Calculated properties

At the r2SCAN ΔSCF level, substitutional C on the B site neighboring substitutional Mg on the B site in cubic BN (charge -2, atom: Mg with 4 N at 1.81 to 1.85 Å, part of the defect) (remark: such values missed their lab check, which had only other elements; the frozen core may make Mg's shifts 10 to 20% too large) shows a Mg 2p BE shift referenced to the magnesium-on-boron defect with charge -1 of -0.29 eV, an initial-state Mg 2p binding-energy shift with respect to the Mg_B defect with charge -1 of -0.29 eV and a final-state relaxation contribution to the Mg 2p BE shift (reference: Mg on the B sublattice at charge -1) of 0.00 eV. At the HSE06 ΔSCF on r2SCAN geometries level, substitutional Mg on the Hf site neighboring substitutional Sc on the Hf site in HfZrO4 [Pc] (polar orthorhombic phase, Hf and Zr in alternate (001) planes, charge -1, atom: Mg with 7 O at 1.98 to 2.39 Å, part of the defect) (remark: such values missed their lab check, which had only other elements; the frozen core may make Mg's shifts 10 to 20% too large) shows a Mg 2p BE shift referenced to the magnesium-on-hafnium defect with charge -2 of 0.02 eV. According to HSE06 ΔSCF on r2SCAN geometries, substitutional Mg on the Sc site neighboring substitutional Mg on the Sc site in C-type Sc2O3 (charge 0, on the Sc site with 6 O at 2.08 to 2.16 Å and the Sc site with 6 O at 2.12 Å, atom: Mg with 6 O at 2.07 to 2.34 Å, part of the defect) (remark: such values missed their lab check, which had only other elements; the frozen core may make Mg's shifts 10 to 20% too large) has a Mg 2p BE shift referenced to the magnesium-on-scandium defect with charge -1 of 0.36 eV. At the PBEsol ΔSCF on r2SCAN geometries level, substitutional B on the Mg site neighboring substitutional N on the O site in MgO (charge 0, atom: Mg with 5 O at 2.02 to 2.17 Å, 1 N at 2.12 Å and 1 B at 2.35 Å, 2.1 Å from the defect) (remark: such values missed their lab check, which had only other elements; the frozen core may make Mg's shifts 10 to 20% too large) shows a Mg 2p core-level shift (CLS) referenced to the ideal bulk crystal of -0.06 eV. According to r2SCAN ΔSCF, substitutional Ga on the Al site neighboring substitutional Mg on the Al site in AlN (charge -1, atom: Mg with 4 N at 2.01 to 2.05 Å, part of the defect) (remark: such values missed their lab check, which had only other elements; the frozen core may make Mg's shifts 10 to 20% too large) has a Mg 2p BE shift referenced to the magnesium-on-aluminum defect with charge -1 of -0.01 eV, an initial-state Mg 2p binding-energy shift with respect to the Mg_Al defect with charge -1 of -0.01 eV and a final-state relaxation contribution to the Mg 2p BE shift (reference: Mg on the Al sublattice at charge -1) of 0.00 eV. At the HSE06 ΔSCF on r2SCAN geometries level, Mg on Ti's site next to interstitial H in rutile TiO2 [P42/mnm] (charge -1, atom: Mg with 6 O at 2.02 to 2.07 Å, part of the defect) (remark: such values missed their lab check, which had only other elements; the frozen core may make Mg's shifts 10 to 20% too large) shows a Mg 2p BE shift referenced to the magnesium-on-titanium defect with charge -2 of 0.06 eV. At the HSE06 ΔSCF on r2SCAN geometries level, substitutional Hf on the Si site neighboring substitutional Mg on the Si site in beta-Si3N4 [P63/m] (charge -2, atom: Mg with 4 N at 1.92 to 1.98 Å, part of the defect) (remark: such values missed their lab check, which had only other elements; the frozen core may make Mg's shifts 10 to 20% too large) shows a Mg 2p BE shift referenced to the magnesium-on-silicon defect with charge -2 of 0.14 eV. At the HSE06 ΔSCF on r2SCAN geometries level, Hf on Zr's site next to Mg on Zr's site in monoclinic ZrO2 [P21/c] (charge -2, atom: Mg with 7 O at 2.02 to 2.52 Å, part of the defect) (remark: such values missed their lab check, which had only other elements; the frozen core may make Mg's shifts 10 to 20% too large) shows a Mg 2p BE shift referenced to the magnesium-on-zirconium defect with charge -2 of 0.02 eV. According to HSE06 ΔSCF on r2SCAN geometries, substitutional Mg on the Ga site neighboring substitutional N on the O site in beta-Ga2O3 (charge 0, on the O site with 3 Ga at 1.84 to 1.94 Å and the Ga site with 6 O at 1.94 to 2.07 Å, atom: Mg with 5 O at 2.00 to 2.13 Å and 1 N at 2.12 Å, part of the defect) (remark: such values missed their lab check, which had only other elements; the frozen core may make Mg's shifts 10 to 20% too large) has a Mg 2p BE shift referenced to the magnesium-on-gallium defect with charge -1 of 0.24 eV. At the HSE06 ΔSCF on r2SCAN geometries level, Mg on C's site next to N on C's site in C [Fd-3m] (charge -1, atom: Mg with 1 N at 1.81 Å and 13 C at 1.83 to 2.58 Å, part of the defect) (remark: such values missed their lab check, which had only other elements; one k-point can split like atoms by about 0.3 eV; the frozen core may make Mg's shifts 10 to 20% too large) shows a Mg 2p BE shift referenced to the magnesium-on-carbon defect with charge -2 of 1.64 eV.